First-principles data

ErSBr (Pmmn) was studied in PBE0-1/3, where its max. atomic spin moment m_s equals 3.001 Bohr magnetons.

TiNi6Ga (P4/mmm) (+3.6% shear strain between [100] and [001]) was studied in HLE17, where its calculated band gap E_g equals 0.0 eV.